| compound | space group | system | theory | remark | result |
|---|---|---|---|---|---|
| Pt<sub>4</sub>Cu<sub>3</sub>Sn | I4/mmm, No. 139 | neutral N interstitial defect (N<sub>i</sub>), 32-atom cell, from the pure elements | HSE06 | doubtful: it includes the strain energy of another functional's geometry | formation enthalpy 3.78 eV |
| ScZr<sub>4</sub>Se<sub>8</sub> | R-3m, No. 166 | neutral Ar interstitial defect (Ar<sub>i</sub>), 26-atom cell | r²SCAN | - | average DOS within approximately ±0.4 eV of the Fermi level 0.407 states/eV per atom |
| Sc<sub>2</sub>AuAl<sub>3</sub> | P6<sub>3</sub>/mmc, No. 194 | (10-10) face, 13.9 Å film | r²SCAN | - | surface energy 1.38 J/m² |
| Ag<sub>3</sub>SO<sub>4</sub>F | P-43m, No. 215 | Ag-site Na (Na<sub>Ag</sub>), 1 in 12 | r²SCAN | - | substitutional energy -3.47 eV |
| Rh5Si3 | Pbam | (010) surface, 10.1 Å film | LDA | - | work function Φ 4.44 eV |
| ordered Mg<sub>0.5</sub>Zn<sub>0.5</sub>SnAs<sub>2</sub> | I-4, No. 82 | Mg-site Ga (Ga<sub>Mg</sub>), 1 in 5 | MS0 | doubtful: it includes the strain energy of another functional's geometry | substitutional energy 1.20 eV |
| InCoTiS<sub>3</sub> | P2<sub>1</sub>/m, No. 11 | neutral In antisite on the Co site (In<sub>Co</sub>), 36-atom cell, from the pure elements | HSE06 | doubtful: it includes the strain energy of another functional's geometry | formation enthalpy 1.48 eV |
| SrRh2As2 | I4/mmm | (101) surface, 11.4 Å film | SevenNet-l3i5 (machine-learned potential) | - | surface energy 0.57 J/m² |
| EuCl2 | Pnma | (010) surface, 8.8 Å film | r²SCAN | - | E<sub>vac</sub> − E<sub>CBM</sub> 2.28 eV |
| NaPSe<sub>3</sub> | C2/m, No. 12 | - | GGA-PBEsol | - | static dielectric constant κ 11.8 |
| WSTe | - | Te-site Bi (Bi<sub>Te</sub>) in a sheet, 1 in 12 | HSE06 | doubtful | E<sub>vac</sub> − E<sub>CBM</sub> 4.54 eV |
| RuCd<sub>6</sub> | Fm-3m, No. 225 | - | GGA-PBEsol | - | bulk modulus B<sub>0</sub> 90 GPa |
| Nb2Pt3 | C2/m | Fe substituting for Pt (next to 8 Nb and 4 Pt), 1 in 21 | GGA-PBEsol | - | average DOS within approximately ±0.4 eV of the Fermi level 0.681 states/eV per atom |
| SrCu<sub>3</sub>Si<sub>2</sub> | P6<sub>3</sub>/mmc, No. 194 | (10-10) face, 7.0 Å film | optPBE-vdW | - | average DOS within approximately ±0.2 eV of the Fermi level 0.466 states/eV per atom |
| MgV<sub>2</sub>HfO<sub>6</sub> | R3, No. 146 | neutral vanadium monovacancy (v<sub>V</sub>) (site 1 of 2), 40-atom cell | HSEsol | - | computed maximum gap around the Fermi energy 2.137 eV; computed energy gap between occupied and unoccupied states 2.137 eV; net spin magnetisation per cell 11 μB; largest atomic spin magnetic moment 1.631 μB |
| TiSiO<sub>4</sub> | P6<sub>3</sub>mc, No. 186 | - | GW (G0W0 from HSE06) | - | computed VBM–CBM gap 7.74 eV |
| BaCaMg | I4mm, No. 107 | Mg-site Ag (Ag<sub>Mg</sub>), 1 in 9 | AM05 | - | average DOS within approximately ±0.4 eV of the Fermi level 1.100 states/eV per atom |
| Ca3La5Se8 | R-3m | - | HSE06 | - | average DOS within approximately ±0.4 eV of the Fermi level 0.359 states/eV per atom |
| TaW<sub>2</sub>S<sub>6</sub> | Cm, No. 8 | neutral S monovacancy (V<sub>S</sub>) (site 4 of 6), 27-atom cell, from the pure elements | HSE06+D3(BJ) | doubtful: it includes the strain energy of another functional's geometry | formation enthalpy 3.99 eV |
| Pd<sub>2</sub>CuSn<sub>4</sub> | R-3m, No. 166 | (10-11) face, 7.4 Å film | r²SCAN | - | work function Φ 4.38 eV |
| ScSeS | C2/m, No. 12 | neutral H interstitial defect (H<sub>i</sub>), 36-atom cell, from the pure elements | HSE06 | doubtful: it includes the strain energy of another functional's geometry | formation enthalpy 1.40 eV |
| Hg<sub>6</sub>SeTe<sub>5</sub> | P2, No. 3 | - | HSE06 | - | computed maximum gap around the Fermi energy 1.324 eV; computed energy gap between occupied and unoccupied states 1.324 eV |
| CoCuSnBi | P3m1, No. 156 | (11-20) face, 8.1 Å film | r²SCAN | - | average DOS within approximately ±0.2 eV of the Fermi level 0.830 states/eV per atom |
| Zr<sub>2</sub>Pd<sub>9</sub>Cu | P4/mmm, No. 123 | - | rMS-RPBEl | - | average DOS within approximately ±0.4 eV of the Fermi level 0.656 states/eV per atom |